With DFT (PBEsol), we obtain for Co$_6$Ge$_3$Mn$_2$V (space group #71) a ΔH$_{mix}$ relative to MnCo$_2$Ge (Fm$\bar{3}$m) and VCo$_2$Ge (Fm$\bar{3}$m) of -4.082 meV/atom, a Poisson's ratio from the Hill-averaged bulk and shear moduli of 0.311, a longitudinal sound velocity v$_l$ (polycrystalline) of 6.276 km/s, a transverse wave speed c$_T$ in a polycrystalline solid of 3.288 km/s and a Debye temperature derived from elastic moduli of 486.4 K.